Calculated properties

According to r²SCAN, Pt5Rh6Fe in Immm has an average QTAIM atomic volume of Fe of 9.6 Å3, an average QTAIM atomic volume of Rh of 13.8 Å3 and an average QTAIM atomic volume of Pt of 15.8 Å3.
According to r²SCAN, GaIn3Ba3 in C2/m has an average QTAIM atomic volume of Ba of 33.0 Å3, an average QTAIM atomic volume of In of 42.2 Å3 and an average QTAIM atomic volume of Ga of 28.9 Å3.
According to r²SCAN+rVV10, MgPbRb2Br6 in P21/c has an average QTAIM atomic volume of Rb of 28.8 Å3, an average QTAIM atomic volume of Pb of 24.6 Å3, an average QTAIM atomic volume of Mg of 6.0 Å3 and an average QTAIM atomic volume of Br of 40.5 Å3.
According to r²SCAN, IrNi2Fe5 in I4/mmm has an average QTAIM atomic volume of Fe of 10.9 Å3, an average QTAIM atomic volume of Ni of 12.2 Å3 and an average QTAIM atomic volume of Ir of 18.3 Å3.
According to r²SCAN, MoZrBaN4 in P21/m has an average QTAIM atomic volume of Ba of 26.8 Å3, an average QTAIM atomic volume of Zr of 11.6 Å3, an average QTAIM atomic volume of Mo of 11.3 Å3 and an average QTAIM atomic volume of N of 17.1 Å3.
At the r²SCAN level, Sr2NiH4 in Pmmn shows an average QTAIM atomic volume of Sr of 20.5 Å3, an average QTAIM atomic volume of Ni of 22.7 Å3 and an average QTAIM atomic volume of H of 10.5 Å3.
According to r²SCAN, SnAlPt5 in P4/mmm has an average QTAIM atomic volume of Pt of 19.2 Å3, an average QTAIM atomic volume of Al of 5.0 Å3 and an average QTAIM atomic volume of Sn of 16.1 Å3.
According to r²SCAN, Mg6AuZn5 in P2/m has an average QTAIM atomic volume of Mg of 6.2 Å3, an average QTAIM atomic volume of Au of 34.8 Å3 and an average QTAIM atomic volume of Zn of 27.2 Å3.
According to r²SCAN, Cu8Rb3S6 in C2/m has an average QTAIM atomic volume of Rb of 26.2 Å3, an average QTAIM atomic volume of Cu of 12.7 Å3 and an average QTAIM atomic volume of S of 24.3 Å3.
At the r²SCAN level, M-terbium tantalate shows an average QTAIM atomic volume of Tb of 13.1 Å3, an average QTAIM atomic volume of Ta of 9.6 Å3 and an average QTAIM atomic volume of O of 12.9 Å3.
According to r²SCAN, Hg3Yb in P63/mmc has an average QTAIM atomic volume of Yb of 16.9 Å3 and an average QTAIM atomic volume of Hg of 26.3 Å3.
At the r²SCAN level, shandite-type Ni3Sn2S2 in R-3m shows an average QTAIM atomic volume of Ni of 12.0 Å3, an average QTAIM atomic volume of Sn of 19.8 Å3 and an average QTAIM atomic volume of S of 19.2 Å3.
According to r²SCAN, ordered Hf0.5Ti0.5MnIrAl in P-4m2 has an average QTAIM atomic volume of Hf of 12.9 Å3, an average QTAIM atomic volume of Ti of 9.6 Å3, an average QTAIM atomic volume of Mn of 13.6 Å3, an average QTAIM atomic volume of Ir of 27.8 Å3 and an average QTAIM atomic volume of Al of 7.8 Å3.
At the r²SCAN+rVV10 level, K3Ce3HfS8 in R-3m shows an average QTAIM atomic volume of K of 21.5 Å3, an average QTAIM atomic volume of Ce of 20.6 Å3, an average QTAIM atomic volume of Hf of 12.6 Å3 and an average QTAIM atomic volume of S of 34.1 Å3.
According to r²SCAN, Zr2K5F13 in C2/m has an average QTAIM atomic volume of K of 19.1 Å3, an average QTAIM atomic volume of Zr of 9.8 Å3 and an average QTAIM atomic volume of F of 16.1 Å3.
At the r²SCAN level, Ag5Au6In in Immm shows an average QTAIM atomic volume of Ag of 16.0 Å3, an average QTAIM atomic volume of Au of 19.4 Å3 and an average QTAIM atomic volume of In of 15.7 Å3.
According to r²SCAN, AlNaOS in Pmc21 has an average QTAIM atomic volume of Na of 9.5 Å3, an average QTAIM atomic volume of Al of 4.2 Å3, an average QTAIM atomic volume of O of 19.4 Å3 and an average QTAIM atomic volume of S of 37.5 Å3.
According to r²SCAN, Sc2Mg2Fe in I4/mmm has an average QTAIM atomic volume of Sc of 14.0 Å3, an average QTAIM atomic volume of Mg of 24.2 Å3 and an average QTAIM atomic volume of Fe of 26.8 Å3.
At the r²SCAN level, Sr2RhAu in Amm2 shows an average QTAIM atomic volume of Sr of 20.8 Å3, an average QTAIM atomic volume of Rh of 34.1 Å3 and an average QTAIM atomic volume of Au of 34.4 Å3.
According to r²SCAN+rVV10, GaHgCs2I3 in Immm has an average QTAIM atomic volume of Cs of 41.1 Å3, an average QTAIM atomic volume of Hg of 35.4 Å3, an average QTAIM atomic volume of Ga of 17.8 Å3 and an average QTAIM atomic volume of I of 54.9 Å3.
At the r²SCAN level, InRhZr2 in P4/mmm shows an average QTAIM atomic volume of Zr of 15.9 Å3, an average QTAIM atomic volume of Rh of 21.8 Å3 and an average QTAIM atomic volume of In of 25.8 Å3.
According to r²SCAN+rVV10, Sn5GeCl12 in C2/m has an average QTAIM atomic volume of Sn of 22.6 Å3, an average QTAIM atomic volume of Ge of 16.8 Å3 and an average QTAIM atomic volume of Cl of 31.8 Å3.
According to r²SCAN, Mo3HoB7 in Pnma has an average QTAIM atomic volume of Ho of 13.8 Å3, an average QTAIM atomic volume of Mo of 12.6 Å3 and an average QTAIM atomic volume of B of 8.2 Å3.
At the r²SCAN+rVV10 level, Bi2Ba6PS in P21/c shows an average QTAIM atomic volume of Ba of 34.3 Å3, an average QTAIM atomic volume of Bi of 67.4 Å3, an average QTAIM atomic volume of P of 42.2 Å3 and an average QTAIM atomic volume of S of 37.1 Å3.
According to r²SCAN+rVV10, RuHg3O2F6 in P-3m1 has an average QTAIM atomic volume of Hg of 21.4 Å3, an average QTAIM atomic volume of Ru of 10.7 Å3, an average QTAIM atomic volume of O of 15.1 Å3 and an average QTAIM atomic volume of F of 14.9 Å3.
According to r²SCAN, InNa2 in C2221 has an average QTAIM atomic volume of Na of 13.4 Å3 and an average QTAIM atomic volume of In of 61.1 Å3.
At the r²SCAN level, Pt3NiFe2 in Cmmm shows an average QTAIM atomic volume of Fe of 9.8 Å3, an average QTAIM atomic volume of Ni of 10.4 Å3 and an average QTAIM atomic volume of Pt of 17.4 Å3.
According to r²SCAN, InZnSc2 in P4/mmm has an average QTAIM atomic volume of Sc of 12.8 Å3, an average QTAIM atomic volume of Zn of 24.9 Å3 and an average QTAIM atomic volume of In of 30.7 Å3.
According to r²SCAN+U, Sn3MnKO8 in Cm has an average QTAIM atomic volume of K of 20.1 Å3, an average QTAIM atomic volume of Mn of 8.0 Å3, an average QTAIM atomic volume of Sn of 10.1 Å3 and an average QTAIM atomic volume of O of 14.1 Å3.
At the r²SCAN level, Ga4MgSr5 in P4/mmm shows an average QTAIM atomic volume of Sr of 21.9 Å3, an average QTAIM atomic volume of Mg of 43.4 Å3 and an average QTAIM atomic volume of Ga of 38.3 Å3.
According to r²SCAN+rVV10, K3Tl2AgBr6 in C2/m has an average QTAIM atomic volume of K of 21.8 Å3, an average QTAIM atomic volume of Tl of 32.4 Å3, an average QTAIM atomic volume of Ag of 22.1 Å3 and an average QTAIM atomic volume of Br of 40.9 Å3.
At the r²SCAN level, Ti5Hf in P-62m shows an average QTAIM atomic volume of Hf of 26.2 Å3 and an average QTAIM atomic volume of Ti of 16.4 Å3.